Crystal; Space group; Method; Remark; ΔE_mix vs. Pmm2 Pb2STe and Pmm2 Pb2SSe [meV per atom]
ordered PbS0.5Te0.25Se0.25; Fmm2; revPBE; doubtful: it includes the strain energy of another functional's geometry; 6.275